Calculated properties

Task: estimate the PBEsol result for ordered Ga₀.₅Al₀.₅P (Pmn2₁).
Answer: a-axis lattice constant 3.858 angstrom, b lattice parameter 7.715 angstrom, c-axis length 5.453 angstrom, crystal density 3.247 g/cm3, average nearest-neighbor distance 2.359 angstrom and shortest Al nearest-neighbour distance 2.364 angstrom